DFT results

r2SCAN run on amorphous InGaZnO_x (In/Ga/Zn molar ratio 1/1/4), metal with a share of the trapped electrons at an O vacancy (charge 0) (remark: such values missed their lab check; a learned potential made the glass) finished: average magnitude of C_Q(⁶⁷Zn) over 22 such Zn sites = 19.2 MHz, minimum magnitude of the ⁶⁷Zn quadrupolar coupling constant C_Q over 22 sites where that atom is Zn = 5.5 MHz, highest absolute value of C_Q(⁶⁷Zn) across 22 Zn-occupied sites = 39.0 MHz, 1σ scatter of absolute ⁶⁷Zn C_Q values over 22 sites occupied by Zn = 9.0 MHz
r2SCAN run on amorphous InGaZnO_x (In/Ga/Zn molar ratio 1/3/2), nearest metal to an H on metal at an O vacancy holding two H (charge 0) (remark: such values missed their lab check; a learned potential made the glass) finished: average magnitude of C_Q(⁶⁷Zn) over 4 such Zn sites = 20.4 MHz, minimum magnitude of the ⁶⁷Zn quadrupolar coupling constant C_Q over 4 sites where that atom is Zn = 9.5 MHz, highest absolute value of C_Q(⁶⁷Zn) across 4 Zn-occupied sites = 38.1 MHz, 1σ scatter of absolute ⁶⁷Zn C_Q values over 4 sites occupied by Zn = 12.9 MHz
r2SCAN run on low-density amorphous InGaZnO4 (5.53 g/cm³), metal atom (of those within 4 Å) whose 1s level changes most at an O vacancy (charge +2) (remark: such values missed their lab check; a learned potential made the glass; some sites include a lasting rearrangement of the glass) finished: average magnitude of C_Q(⁶⁷Zn) over 9 such Zn sites = 41.4 MHz, minimum magnitude of the ⁶⁷Zn quadrupolar coupling constant C_Q over 9 sites where that atom is Zn = 23.4 MHz, highest absolute value of C_Q(⁶⁷Zn) across 9 Zn-occupied sites = 53.8 MHz, 1σ scatter of absolute ⁶⁷Zn C_Q values over 9 sites occupied by Zn = 11.3 MHz, average of abs(C_Q) for zinc-67 over the 6 sites where it is bound to 3 O = 48.4 MHz, average of abs(C_Q) for zinc-67 over the 3 sites where it is bound to 4 O = 27.2 MHz
LAK on r²SCAN geometries run on amorphous InGaZnO_x (In/Ga/Zn molar ratio 1/1/2), metal atom (of those within 4 Å) whose 1s level changes most at interstitial H (charge +1) (remark: such values missed their lab check; a learned potential made the glass; some sites include a lasting rearrangement of the glass) finished: average magnitude of C_Q(⁶⁷Zn) over 17 such Zn sites = 23.4 MHz, minimum magnitude of the ⁶⁷Zn quadrupolar coupling constant C_Q over 17 sites where that atom is Zn = 13.0 MHz, highest absolute value of C_Q(⁶⁷Zn) across 17 Zn-occupied sites = 50.8 MHz, 1σ scatter of absolute ⁶⁷Zn C_Q values over 17 sites occupied by Zn = 9.4 MHz, magnitude of the ⁷¹Ga quadrupole coupling constant C_Q, averaged over 11 sites where the metal is Ga = 17.2 MHz, lowest absolute value of e²qQ/h (C_Q) for ⁷¹Ga among 11 such sites occupied by gallium = 7.0 MHz